Computed values

Task: estimate the LAK result for Chevrel-phase YMo6S8 in R-3 (r2SCAN structure).
Answer: ballistic conductance per area (across the (0001) plane) 0.247 ×10¹⁵ S/m², ballistic conductance per area (across the (10-10) plane) 0.0933 ×10¹⁵ S/m², ballistic conductance per area (across the (11-20) plane) 0.0931 ×10¹⁵ S/m² and ballistic conductance per area (across the (10-11) plane) 0.162 ×10¹⁵ S/m²

Task: estimate the DFT-HSE06 result for PdAsS in #198 (r2SCAN-relaxed structure).
Answer: ballistic conductance per area (across the (001) plane) 0.303 ×10¹⁵ S/m², ballistic conductance per area (across the (110) plane) 0.313 ×10¹⁵ S/m² and ballistic conductance per area (across the (111) plane) 0.325 ×10¹⁵ S/m²